At the r²SCAN+rVV10 level, polar orthorhombic (Pca21) ZrO2 with Y on 6.25% of the cation sites and Cl on 3.12% of the anion sites (stress-free, one quasi-random Zr30Y2O62Cl2 cell, uniform polarization reversal with the polar and spacer layers swapping roles) shows an anion switching displacement relative to the cations (mean) of 0.518 Å and an anion effective charge Z_eff averaged over its displacement of -1.89 e.